{"compound": "formation of Al(CH₃CH(CH₂)CH₃)2* and Cl* from Al(CH₃CH(CH₂)CH₃)2Cl* on the NiAl(100) slab terminated by Al atoms", "method": "harmonic transition-state theory on r2SCAN+rVV10//rev-vdW-DF2", "remark": "the same calculation in rev-vdW-DF2 missed its lab check on barriers", "log10 of the forward rate constant in s⁻¹ (200 °C)": 9.8, "log10 of the forward rate constant in s⁻¹ (300 °C)": 10.3, "log10 of the forward rate constant in s⁻¹ (400 °C)": 10.7, "log10 of the backward rate constant in s⁻¹ (300 °C, per site at unit coverages)": 8.1, "log10 of the reaction probability per collision from the gas (300 °C)": 0.0}
{"compound": "zinc-blende CdTe", "space_group": "F-43m", "system": "Ag on Cd's site", "method": "r2SCAN+rVV10", "Bader charge of the Ag atom (defect charge 0) [e]": 0.15, "Bader charge of the Ag atom (defect charge -1) [e]": 0.13}
{"compound": "CH₃OH* → CH₂OH* + H* on Ru(0001) at a precoverage of 1.3 COD per nm²", "system": "1.59 nm² cell, cod: 1,5-cyclooctadiene", "method": "RPBE//rev-vdW-DF2", "activation barrier from the adsorbed reactant [eV]": 0.95, "reverse activation barrier from the separately adsorbed products [eV]": 0.88}
{"compound": "amorphous Ga-Zn mixed oxide with a molar Ga-to-Zn ratio of 2:1", "system": "O atom (neighbours Ga at 1.84 Å (which has 4 O), Ga at 1.87 Å (4 O), Ga at 1.95 Å (5 O)), non-defective cell, melt-quench realization 4, spectrum broadened by 1 eV, photon energies calibrated using the experimental ZnO peak", "method": "LAK with a full core hole on r2SCAN geometries", "remark": "such values missed their lab check; a learned potential made the glass", "onset of the O K-edge absorption (where the cross-section reaches 0.25 Mb) [eV]": 532.85, "centroid of the O K-edge absorption (over 528 to 548 eV) [eV]": 538.95, "peak energy of the O K-edge absorption (1st of 2 peaks) [eV]": 534.5, "peak energy of the O K-edge absorption (2nd of 2 peaks) [eV]": 539.7}
{"compound": "gaseous NEt3", "system": "name: triethylamine", "method": "binary-encounter-Bethe (BEB) theory on G0W0 levels//ωB97X-D3(BJ)", "remark": "not checked against measurements", "total electron-impact ionization cross section at 10 eV [Å²]": 0.293, "total electron-impact ionization cross section at 12 eV [Å²]": 0.627, "total electron-impact ionization cross section at 15 eV [Å²]": 2.48, "total electron-impact ionization cross section at 20 eV [Å²]": 7.04, "total electron-impact ionization cross section at 30 eV [Å²]": 13.8, "total electron-impact ionization cross section at 50 eV [Å²]": 19.3}
{"compound": "glassy Ga₂O₃", "system": "Ga atom (bonded to 5 O; 2.67 Å from the defect) at interstitial H (charge -1; as a hydroxyl; nearest metals Ga at 2.4 Å, Ga at 2.6 Å, Ga at 2.6 Å, Ga at 2.7 Å and Ga at 2.8 Å)", "method": "HSE06 on r2SCAN geometries", "remark": "such values missed their lab check; a learned potential made the glass; metals trap two of the electrons; includes a lasting rearrangement of the glass", "quadrupole coupling C_Q of ⁷¹Ga [MHz]": -25.5}
{"compound": "CHCHCHCHCHCH adsorbed on Ir(100)", "method": "rev-vdW-DF2", "net Bader charge on the adsorbate [e]": -0.49, "work function change on adsorption (one adsorbate per 1.19 nm²) [eV]": -0.95, "highest harmonic wavenumber of the adsorbate [cm-1]": 3018}
{"compound": "the gas-phase reaction Si(OCH3)3(CH2CH2CH3) + Si(OH)(OSiH3)3 → Si(OH)(OCH3)2(CH2CH2CH3) + Si(OCH3)(OSiH3)3", "system": "second reactant: a molecular model of a lone silanol; surface modeled: silica", "method": "ωB97X-D3(BJ)", "Si-O distance (reacting bond in the first reactant) [Å]": 1.64, "Si-O Mayer bond order (reacting bond in the first reactant)": 1.21, "Hirshfeld charge on the Si in the first reactant [e]": 0.51, "Si-O distance (reacting bond in the second reactant) [Å]": 1.63, "Si-O Mayer bond order (reacting bond in the second reactant)": 1.34, "Hirshfeld charge on the Si at the reaction site in the second reactant [e]": 0.61}
{"compound": "Ni(CH₃N(CH₃)CH₂CHN(CH₃)CH₃)Cl₂(ads) → NiCl₂(ads) + CH₃N(CH₃)CH₂CHN(CH₃)CH₃(ads) on Ni(111)", "method": "RPBE//rev-vdW-DF2", "remark": "this method puts whole depositions too far uphill", "reaction energy (each species adsorbed separately) [eV]": 0.14}
{"compound": "complex of added H and an O dangling bond (two Hf nearest neighbors) in the vicinity of the a-HfO₂/single-layer MoS₂ interface", "system": "at a depth of 1.2 Å in amorphous HfO₂ from interface 2", "method": "HISS", "remark": "one site in one model; a lower structure may be missing; not checked against measurements", "binding energy (positive if bound) relative to a free H atom (charge 0 before and after) [eV]": 5.23, "binding energy (positive if bound) relative to a free H atom (Fermi level at mid-gap of monolayer MoS2) [eV]": 4.43, "binding energy (positive if bound) relative to a free H atom (Fermi level at the CBM of monolayer MoS2) [eV]": 3.36}
{"compound": "Hf1 O4 Zr1", "space_group": "Pc, monoclinic", "system": "nearest-neighbor W_Hf–Va_O pair, polar orthorhombic phase, Hf and Zr in alternate (001) planes, charge +1, spin 1/2, on the O site with 2 Hf and 2 Zr at a mean 2.19 Å, about C1 symmetry, nucleus: O with 1 W at 2.03 Å, 1 Zr at 2.11 Å and 1 Hf at 2.12 Å, 2.03 Å from the atom with the most spin", "method": "HSE06", "isotropic ¹⁷O hyperfine coupling a [MHz]": 3.75, "axial ¹⁷O hyperfine coupling b (A∥ = a + 2b) [MHz]": -3.09, "quadrupole coupling eQVzz/h of ¹⁷O [MHz]": -2.76, "field-gradient asymmetry η": 0.52, "net spin on the atom (in its Voronoi cell) [electrons]": 0.018, "net s spin on the atom (in its PAW sphere) [electrons]": -0.001}
{"compound": "h-BN", "system": "nearest-neighbor C_N–Si_B pair, at the measured lattice, charge 0, atom: Si with 1 C at 1.64 Å and 2 N at 1.64 Å, part of the defect", "method": "r2SCAN ΔSCF", "remark": "such values missed their lab check; the frozen core may make Si's shifts 10 to 20% too large", "core-level Si 2p binding-energy shift (relative to Si on B's site at charge +1) [eV]": -2.36, "initial-state part of the Si 2p shift (relative to Si on B's site at charge +1) [eV]": -2.21, "final-state (screening) part of the Si 2p shift (relative to Si on B's site at charge +1) [eV]": -0.15}
{"compound": "tetragonal perovskite PbTiO₃", "system": "point defect Rh_Ti", "method": "r2SCAN with HSE06 band edges", "remark": "less sure for a partly filled d or f shell; a charge may not be stable; a lower state may be missing; the host's gap is unsure", "transition level above valence band (-2/-3) [eV]": 2.80, "transition level below conduction band (-2/-3) [eV]": 0.25}
{"compound": "(111)-oriented germanium passivated with one hydrogen atom on each topmost atom", "system": "ordered monolayer of the alkene C6H12 (Ge-H* + R-CH=CH2 → Ge-CH2CH2R*, R = butyl), packing density 3.61 molecules/nm², 1 per supercell", "method": "r2SCAN+rVV10 on rev-vdW-DF2 geometries", "remark": "this kind of calculation missed its lab check; such changes were mostly too negative", "change in work function on coating (the step in the vacuum level, with no band bending) [eV]": -0.70}
{"compound": "amorphous In-Zn mixed oxide with a molar In-to-Zn ratio of 1:2", "system": "Zn atom (bonded to 4 O; 3.16 Å from the defect) at two interstitial H from a split H2 (charge 0; as one H on metal and a hydroxyl; the metals nearest to either H are Zn at 1.6 Å, Zn at 2.4 Å, Zn at 2.4 Å, Zn at 2.5 Å and In at 2.6 Å)", "method": "r²SCAN", "remark": "not checked against measurements; a learned potential made the glass; with the core hole its sign may differ", "initial-state Zn 1s binding-energy shift (relative to its element's mean in the defect-free film) [eV]": -0.32, "initial-state Zn 1s binding-energy shift (relative to the same atom without the defect) [eV]": 0.00}
{"compound": "B2 Nb1", "space_group": "P6/mmm, hexagonal", "system": "bound F–vacancy pair, with the vacancy on the Nb site,, F with 1 B neighbours, host B displaced off lattice sites, vacancy formation included, F from F₂ gas, removed Nb referenced to the pure element", "method": "r2SCAN+rVV10 on rescaled r2SCAN geometries", "remark": "not checked against measurements; the real crystal is probably full of vacancies, unlike this ideal one", "solution energy (without zero-point energy) [eV]": 1.25, "solution energy (with zero-point energy from r2SCAN) [eV]": 1.31}
{"compound": "Si0.5Ge0.5(100), with OH on each dimer's Si and H on its Ge, on alternate sides of the row", "system": "surface O atom (bonded to H and Si, and to Al of the adsorbate; level with the adsorbate-free surface's top heavy atom) beside intact adsorbed AlCl3, coverage 0.82 per nm²", "method": "r2SCAN ΔSCF on r2SCAN+rVV10 geometries", "remark": "its lab check passed, but had no case like this; one random arrangement of the alloy", "core-level O 1s binding energy (from the vacuum level of the adsorbate-free surface, calibrated to one measured line) [eV]": 538.29}
{"compound": "Ti2N", "space_group": "P42/mnm", "system": "Br migration by the interstitial mechanism", "method": "r2SCAN+rVV10 on rescaled r2SCAN geometries", "remark": "not checked against measurements; the small cell strains the saddle, raising its energy", "migration barrier for diffusion along [001] (without zero-point energy) [eV]": 0.09, "migration barrier for diffusion along [001] (with zero-point energy from r2SCAN) [eV]": 0.08}
{"compound": "reaction Ti(CH3)2Cp2* → Ti(cyclo[CCHCHCHCH])(CH3)2(Cp)* + H* on Si-terminated C54-TiSi2(111) precovered with 8.8 Si per nm²", "system": "periodic surface cell of 1.82 square nanometres", "method": "r2SCAN+rVV10//rev-vdW-DF2", "remark": "the same calculation in rev-vdW-DF2 missed its lab check on clean surfaces' barriers; the search may have missed a lower arrangement of the layer", "energy of the transition state relative to the gas-phase reactant [eV]": 0.15}
{"compound": "zinc-blende GaP", "space_group": "F-43m", "system": "Hg on Ga's site, charge 0, spin 1/2, about Cs symmetry, nucleus: Ga with 4 P at 2.33 to 2.37 Å, 2.33 Å from the atom with the most spin", "method": "PBEsol on HSE06 geometries", "remark": "probably depends on the cell's size; sensitive to the k-mesh", "net spin on the atom (in its Voronoi cell) [electrons]": 0.002}
{"compound": "reaction 6 Al(N(CH3)2)3(g) + 1/2 [ScBr3]2(g) → Al3Sc(s) + 3 AlBr(g) + 18 CH3NCH2(g) + 9 H2(g)", "method": "CCSD(T) with measured sublimation enthalpies and rev-vdW-DF2's formation energy of the solid", "reaction enthalpy at 298 K [eV]": 29.39}
{"compound": "fluorite CaF₂", "system": "point defect Au_Ca", "method": "r2SCAN with HSE06 band edges", "remark": "a charge may not be stable; a further charge may be stable; the carriers may be the host's own; this method missed its lab check", "highest stable charge [e]": 3}
{"compound": "Pd", "space_group": "Fm3̄m, cubic", "system": "Ge solute substituting for Pd at the edge dislocation with Burgers vector 1/2⟨110⟩, b = 1/2⟨110⟩, line direction ⟨112⟩, slip plane (111), defect spacing of 9.5 Å along the line", "method": "PBEsol", "remark": "the same calculation in r2SCAN missed its lab check in other metals", "binding energy to the dislocation (positive if they attract) [eV]": 0.33}
{"compound": "amorphous In-Ga mixed oxide with a molar In-to-Ga ratio of 1:5", "system": "O atom (bonded to 3 Ga; 3.16 Å from the defect) at an O vacancy with one H 3.2 Å away (charge -1; as H on metal; the missing O was bonded to 3 Ga; the metals nearest to the vacant site are Ga at 1.6 Å, In at 1.8 Å, Ga at 2.1 Å, Ga at 3.1 Å and Ga at 3.4 Å)", "method": "HSE06 on r2SCAN geometries", "remark": "such values missed their lab check; a learned potential made the glass; metals trap two of the electrons, and in HSE06 such forms are almost never as stable as charge +1", "quadrupole coupling C_Q of ¹⁷O [MHz]": 5.54}
{"compound": "4H-SiC", "system": "point defect Mo_Si, 4H polytype, charge +1, spin 1/2, on the quasi-cubic site of Si, about Cs symmetry, nucleus: Mo with 4 C at 1.97 to 2.01 Å, part of the defect and with the most spin", "method": "DD-PBE0 on HSE06 geometries", "remark": "transition-metal guests' couplings missed their lab check; the orbital term is left out, and may be large", "isotropic ⁹⁵Mo hyperfine coupling a [MHz]": 53.9, "axial ⁹⁵Mo hyperfine coupling b (A∥ = a + 2b) [MHz]": 25.9}
{"compound": "first TS on the Si–O cleavage pathway for F⁻ attack on the SiO₂ model cluster Si(OH)₂F-OSi(OH)₃ in aqueous solution", "system": "6 further explicit waters, etchant at 1 mol/L, associative path; at this point: Si-F forms", "method": "B3LYP-D4/C-PCM", "Si-O distance (bond to the leaving group) [Å]": 1.630, "magnitude of the imaginary frequency [cm-1]": 193, "Si-F distance (forming bond) [Å]": 2.308, "angle between the forming bond and the bond to the leaving group [degrees]": 83}
{"compound": "one hafnium atom on an unsupported 1H-WSe₂ monolayer with two neighbouring selenium vacancies on the upper side", "system": "adsorption from the upper side, relaxed", "method": "r2SCAN+rVV10", "Bader charge of Hf [e]": 1.24, "Hirshfeld moment of Hf [μB]": 0.00, "net spin moment [μB]": 0.0, "shortest Hf-W distance [Å]": 2.69, "shortest Hf-Se distance [Å]": 2.87}
{"compound": "cubic Sc₂O₃", "system": "point defect Ruᵢ", "method": "HSE06", "remark": "a lower state may be missing; less sure for a partly filled d or f shell; the host's gap may be too narrow; this method missed its lab check", "transition level above valence band (+3/+2) [eV]": 1.51, "transition level below conduction band (+3/+2) [eV]": 4.20, "transition level above valence band (+2/+1) [eV]": 4.05, "transition level below conduction band (+2/+1) [eV]": 1.67, "transition level above valence band (+1/0) [eV]": 4.62, "transition level below conduction band (+1/0) [eV]": 1.09}
{"compound": "amorphous InGaZnO_x (In/Ga/Zn molar ratio 3/1/1)", "system": "O atom (bonded to 3 In and 1 Zn; 3.33 Å from the defect) at interstitial H (charge -1; as H on metal; nearest metals Zn at 1.6 Å, In at 1.9 Å, In at 3.0 Å, In at 3.4 Å and In at 3.5 Å)", "method": "LAK on r2SCAN geometries", "remark": "such values missed their lab check; a learned potential made the glass; usually not the lowest form at this charge", "quadrupole coupling C_Q of ¹⁷O [MHz]": 2.50}
{"compound": "Ni3Si", "space_group": "Pm-3m", "system": "S trapped at a vacancy of Si, S next to 12 Ni, including the vacancy's formation, S taken from H2S with release of H2, removed Si referred to the pure element", "method": "PBEsol on rescaled r2SCAN geometries", "remark": "not checked against measurements", "solution energy (without zero-point energy) [eV]": 2.54, "solution energy (with zero-point energy from r2SCAN) [eV]": 2.42}
{"compound": "2H-AlN", "system": "point defect Ta_Al, charge +1, spin 1/2, about Cs symmetry, nucleus: Al with 4 N at 1.87 to 1.89 Å, 3.22 Å from the atom with the most spin, mean of 2 alike", "method": "HSE06", "remark": "the isotropic part lacks core polarization", "principal ²⁷Al hyperfine value (smallest in size) [MHz]": 6.79, "principal ²⁷Al hyperfine value (middle in size) [MHz]": 7.66, "principal ²⁷Al hyperfine value (largest in size) [MHz]": 10.0}
{"compound": "the gas-phase ligand exchange RhCl3 + In(CH3)3 → Rh(CH3)Cl2 + In(CH3)2Cl", "method": "ωB97X-D3(BJ)", "In-C distance (reacting bond in the second reactant) [Å]": 2.15, "In-C Mayer bond order (reacting bond in the second reactant)": 1.03, "Hirshfeld charge on the In in the second reactant [e]": 0.60}